Pd₂HgAg (C2/m) by DFT-PBE => bulk modulus 118 GPa
LiC (Immm), +3% uniaxial strain along [001] by PBE+D3(BJ) => theoretical smallest direct gap 3.308 eV
ordered Ta₀.₇₅Nb₀.₂₅C (R3̄m), -1.5% biaxial strain in the (0001) plane by PET-MAD-S 1.6 (machine-learned potential) => volume 11 Å³ per atom
Hf₃Si₃N₈ (C2) by revPBE => mean electron mass 0.64 electron masses
Y2GaN3 (I4/mmm) by DFT (r2SCAN) => theoretical smallest direct gap 1.251 eV
Ba₂RuNbO₆ (P4/mmm) by DFT-PBEsol => net moment 0.1 μB per atom
YFe₅ (P6/mmm), -1% biaxial strain in the (0001) plane by DFT-PBEsol => net moment 1.5 μB per atom
TlVC₂ (R3m) by revPBE => volume 15 Å³ per atom
SnO (Pmn2₁), +1% biaxial strain in the (010) plane by PBE+D3(BJ) => longest distance from O to its first shell of neighbours 2.172 Å, strain normal to the (010) plane -0.421 %
VNbO₄ (Cmmm), spins ferromagnetic by PBE+U => net moment 0.3 μB per atom
Ge₂BiSbTe₅ (R3m) by rev-vdW-DF2 => lattice constant a 4.262 Å, lattice constant c 53.67 Å, density 6.573 g/cm³, mean distance to the nearest neighbour 2.975 Å
InBiPF, ultrathin sheet by DFT-PBE => mean in-plane Young's modulus of the sheet 40.84 N/m
SrCaO2 (R-3m), -1.2% uniaxial strain along [0001] by DFT (r2SCAN) => volume 15 Å³ per atom
PbSnO₂, ultrathin sheet, +2% uniaxial strain in its plane, at right angles to a shortest lattice vector, other dimensions held by optB88-vdW => theoretical smallest direct gap 2.353 eV
bcc In, +1% uniaxial strain along [111] by DFT-PBE => lattice constant a 3.797 Å, density 6.965 g/cm³, mean distance to the nearest neighbour 3.278 Å, shortest distance from In to its first shell of neighbours 3.278 Å, longest distance from In to its first shell of neighbours 3.319 Å, mean transverse strain -0.384 % [measured: unstrained In (face-centred tetragonal, I4/mmm): density 7.3 g/cm³ (293 K)]
ordered Hf₀.₅Zr₀.₅O₂ (P4̄m2), +0.8% uniaxial strain along [001] by DFT-PBEsol => lowest optical phonon at the zone centre (negative if imaginary) 91.66 cm⁻¹, mean electronic relative permittivity 5.347
TeBr2 (P42/mnm) by r2SCAN+D3(BJ) => lattice constant a 8.112 Å, lattice constant c 3.858 Å, density 3.759 g/cm³, mean distance to the nearest neighbour 2.781 Å, shortest distance from Te to its first shell of neighbours 2.781 Å, longest distance from Te to its first shell of neighbours 2.781 Å [measured: TeBr2 (phase not stated): density 5.24 g/cm³]
ZB GaAs, +3% uniaxial strain along [110] by DFT (LDA) => theoretical smallest direct gap 0.236 eV [measured: unstrained GaAs (F-43m): band gap 1.42 eV (300 K)]
HfPdSe₄ (P2/m), +3% biaxial strain in the (100) plane by rev-vdW-DF2 => longest distance from Hf to its first shell of neighbours 2.698 Å, strain normal to the (100) plane -3.418 %
Nb₂S₅ (C2/m) by SevenNet-l3i5 (machine-learned potential) => volume 30 Å³ per atom
Cu3In5 (Pm) by PET-OMat-S (machine-learned potential) (remark: without LO-TO splitting) => top optical phonon 180 cm⁻¹
Ti₂Al₃ (R3̄m) by EAM (force field) => lowest optical phonon at the zone centre (negative if imaginary) 45.76 cm⁻¹
Sn2GeSi (P3m1), at 4.5 GPa by RPBE => volume 28 Å³ per atom
ordered CdS₀.₇₅Se₀.₂₅ (Cm), at 6 GPa by DFT-PBE => volume 25 Å³ per atom